- Ba2AgZn3In4 (C222), aluminum incorporated on the indium sublattice (site 2 of 3), 1 in 12: DFT-HSE06 DOS within ~0.4 eV of E_F 0.464 states/eV per atom